Calculations on the Zr$_{\mathrm{Sc}}$ defect in Sc$_3$GaTe$_6$ (Cmc2$_1$) (4a (0, 0.09, 0)) with r2SCAN+rVV10 with HSE06 band edges (remark: further charges may be stable) yield a transition level above valence band (+1/0) of 1.03 eV and a transition level below conduction band (+1/0) of 0.03 eV.
With r2SCAN with HSE06 band edges, we obtain for the V$_{\mathrm{S}}$ defect in zincblende zinc monosulfide an emission width at 300 K (hole capture at charge +1) of 0.60 eV.